Calculated properties

Compound; Symmetry; Case; Method; Remark; Result
WMoSe4; P-6m2; +4.5% biaxial strain in the (0001) plane; vdW-DF-C09; -; lowest q = 0 optical phonon frequency ν_opt (minus sign if imaginary) 19.26 cm-1
Be4Se3S; P-43m, no. 215; -3% biaxial strain in the (111) plane; GFN1-xTB (tight binding); -; lowest q = 0 optical phonon frequency ν_opt (minus sign if imaginary) 168.0 cm-1
ZnCd2Cl6; -; 2D form; DFT (LDA); -; lowest q = 0 optical phonon frequency ν_opt (minus sign if imaginary) 40.84 cm-1
tetradymite-type Sb2SeTe2; -; -; PBE+D3(BJ); -; lowest q = 0 optical phonon frequency ν_opt (minus sign if imaginary) 49.35 cm-1
ZnCdTe2; P3m1, no. 156; -3% uniaxial strain along [11-20], other dimensions held; bond-order (force field); -; lowest q = 0 optical phonon frequency ν_opt (minus sign if imaginary) 61.04 cm-1
InBP2; P-4m2, no. 115; -; RPBE+D3; -; lowest q = 0 optical phonon frequency ν_opt (minus sign if imaginary) 114.3 cm-1
LiRh; P-6m2; -1% biaxial strain in the (0001) plane; DFT (LDA); -; lowest q = 0 optical phonon frequency ν_opt (minus sign if imaginary) 189.9 cm-1
AlCuRu; F-43m, no. 216; -; DFT (r2SCAN); -; lowest q = 0 optical phonon frequency ν_opt (minus sign if imaginary) 217.4 cm-1
TlGaPAs; Pmm2; -; AM05; -; lowest q = 0 optical phonon frequency ν_opt (minus sign if imaginary) 49.71 cm-1
CuRh3; Pmmm, no. 47; -; PET-OMat-S (machine-learned potential); -; lowest q = 0 optical phonon frequency ν_opt (minus sign if imaginary) 124.0 cm-1
tetragonal tungstia; P4/ncc, no. 130; at 2 GPa; PET-OMat-S (machine-learned potential); -; lowest q = 0 optical phonon frequency ν_opt (minus sign if imaginary) -26.07 cm-1
AlTlO2; Fd-3m, no. 227; -; DFT-PBEsol; -; "lowest q = 0 optical phonon frequency ν_opt (minus sign if imaginary) -181.7 cm-1; average high-frequency dielectric constant 5.415; polarization-averaged long-wavelength refractive index 2.327; optical birefringence (extraordinary minus ordinary) 0.000"
1T-SnSSe; -; at 3 GPa; PBE+D3(BJ); -; lowest q = 0 optical phonon frequency ν_opt (minus sign if imaginary) 154.1 cm-1
Y3GaN4; P-43m, no. 215; -; revPBE; -; lowest q = 0 optical phonon frequency ν_opt (minus sign if imaginary) 143.8 cm-1
ReVNb2; P2/m, no. 10; -; DFT-PBEsol; -; lowest q = 0 optical phonon frequency ν_opt (minus sign if imaginary) 156.9 cm-1
germanium(II) selenide (GeSe); -; 2D form; PET-OMat-S (machine-learned potential); doubtful: it relaxed to a cell whose proportions differ from the given one's by over 8%; lowest q = 0 optical phonon frequency ν_opt (minus sign if imaginary) 22.94 cm-1
KCsS; F-43m, no. 216; -; DFT-PBEsol; -; "lowest q = 0 optical phonon frequency ν_opt (minus sign if imaginary) 88.56 cm-1; average high-frequency dielectric constant 3.420"
NbZrN2; Pmm2, no. 25; -; PET-OMAD-S (machine-learned potential); -; lowest q = 0 optical phonon frequency ν_opt (minus sign if imaginary) 192.3 cm-1
hcp Ag; P63/mmc; -0.75% biaxial strain in the (0001) plane; PET-OMat-S (machine-learned potential); -; lowest q = 0 optical phonon frequency ν_opt (minus sign if imaginary) 61.87 cm-1
CdCaF4; P4/mmm, no. 123; -0.8% biaxial strain in the (100) plane; PET-OMAD-S+D3(BJ) (machine-learned potential); -; lowest q = 0 optical phonon frequency ν_opt (minus sign if imaginary) 126.3 cm-1
CoAgSn2; P-3m1; -; DFT-PBE; -; lowest q = 0 optical phonon frequency ν_opt (minus sign if imaginary) 100.7 cm-1
AgMo; Cmmm, no. 65; +2% uniaxial strain along [001]; DFT-PBE; -; lowest q = 0 optical phonon frequency ν_opt (minus sign if imaginary) 48.93 cm-1
Mo3Ti3Si5; Cm, no. 8; -; PET-OMAD-S (machine-learned potential); -; lowest q = 0 optical phonon frequency ν_opt (minus sign if imaginary) 66.70 cm-1
RbCsBr8; Pc, no. 7; -; PET-OMat-S (machine-learned potential); -; lowest q = 0 optical phonon frequency ν_opt (minus sign if imaginary) 14.79 cm-1